{"compound": "In2Te3 (indium sesquitelluride)", "space_group": "R-3c", "system": "(10-11) surface, 12.2 Å film", "method": "HSE06", "ionization potential [eV]": 5.50}
{"compound": "CsRbLa2O4(11-20)", "space_group": "P-6m2", "system": "9.3 Å film", "method": "HSEsol", "ionization potential [eV]": 3.25}
{"compound": "CaMgSi2P4(100)", "space_group": "I-4", "system": "6.3 Å film", "method": "PBEsol", "ionization potential [eV]": 5.42}
{"compound": "InSbSe", "system": "Pb dopant on a Sb site (PbSb) (site 2 of 2) in a sheet, 1 in 12", "method": "PBEsol", "remark": "doubtful", "ionization potential [eV]": 4.88}
{"compound": "NaSe (disodium diselenide)", "space_group": "P6_3/mmc", "system": "(11-20) surface, 4.7 Å film", "method": "HISS", "ionization potential [eV]": 4.86}
{"compound": "CaMg5As4(11-20)", "space_group": "P-3m1", "system": "8.6 Å film", "method": "SG4", "ionization potential [eV]": 4.22}
{"compound": "Pb2HgS3", "space_group": "C2/m", "system": "(010) surface, 14.8 Å film", "method": "LDA", "ionization potential [eV]": 5.25}
{"compound": "Tl2ReBr6", "space_group": "C2/m", "system": "two-dimensional (2D) nanosheet, 2 layers", "method": "r²SCAN+rVV10", "remark": "not the ground state", "ionization potential [eV]": 6.08}
{"compound": "Ba2AuO2I(11-20)", "space_group": "R-3m", "system": "6.5 Å film", "method": "revTPSS", "ionization potential [eV]": 3.73}
{"compound": "Ga2AlP2Sb", "space_group": "Imm2", "system": "(100) surface, 8.0 Å film", "method": "MVS", "ionization potential [eV]": 5.77}
{"compound": "InGa3Al2P6", "space_group": "C2", "system": "(100) surface, 5.9 Å film", "method": "HSE06", "ionization potential [eV]": 6.02}
{"compound": "MgHg2S3(010)", "space_group": "Imm2", "system": "6.1 Å film", "method": "LDA", "ionization potential [eV]": 6.18}